Computed values

AgAlTeS (Cc) by r2SCAN+rVV10 -> formation energy -0.62 eV/atom
Ni6Sc2C (#123) by DFT (r2SCAN) -> net magnetic moment 0.00 μB/atom
PdAsSe (#198) by DFT (r2SCAN) -> density 7.46 g/cm³, energy above competing phases -48 meV/atom, cohesive energy 3.55 eV/atom, states at Fermi level 0.52 per eV per atom; vs measured: PdAsSe (kalungaite, Pa-3): density = 7.59 g/cm³ (calculated from X-ray cell, natural mineral)
ordered Mg0.75Hg0.25Te (#215) by derived from AMSET without the carriers' screening of phonons (r2SCAN's bands fitted to HSE06's, with spin-orbit coupling), and from the phonons' Boltzmann equation (r2SCAN+rVV10) -> peak figure of merit with electrons at 900 K for the lattice scaled from 300 K 0.67
stannite-type ZnCu2GeTe4 by DFT (r2SCAN) -> volume 27.2 Å³/atom
anti-CdI2-type tantalum hemicarbide, gap: HSE06 by Meep, on r2SCAN -> mask's difference in best focus between two pitches 5.6 nm, contrast of the mask's dense lines 96.1 %
CrBa3S5 (#193) by DFT (r2SCAN) -> density 4.61 g/cm³, energy above competing phases 74 meV/atom, cohesive energy 4.55 eV/atom, states at Fermi level 0.07 per eV per atom
CrZrTe4 (P2/m) by r2SCAN+rVV10 -> computed band gap 0.00 eV
IrFe2 (#63) by DFT (r2SCAN) -> shear modulus 104 GPa, Young's modulus 269 GPa
Mn2GeO4 (Fd-3m) by Boltzmann equation in r2SCAN+U -> share of the lattice thermal conductivity that is tunnelling between modes at 300 K by the Boltzmann equation in r2SCAN+U 4.42 %, mean width of the phonons, as a share of their frequency, in r2SCAN+U at 300 K 2.2 %
La2CF (#166) by DFT (r2SCAN) -> width of the hyperbolic range of photon energy 0.00 eV, chroma C* 4, lightness L* 54, redness a* -3, yellowness b* -2, least plasma energy over polarisations 3.81 eV
Mg3Te2S (Cc) by hybrid DFT (HSE06) -> computed least direct gap 3.21 eV, computed band gap with spin-orbit coupling 3.02 eV
Tb2TeS2 (#71) by hybrid DFT (HSE06) (remark: 4f levels left out) -> computed band gap 2.57 eV
Ga4In2O9 (#165) by an optimally tuned hybrid (PBE-based) -> tuned share of exact exchange at short range 24.4 %, spread of the Wannier function that it's tuned on 1.32 Å²
Ti4CoAg (P4/mmm) by r2SCAN, from the optical spectrum -> plasma energy of the free electrons 3.33 eV
Zn3Cu2Sb4O16 (#1) by r2SCAN+U -> volume 12.5 Å³/atom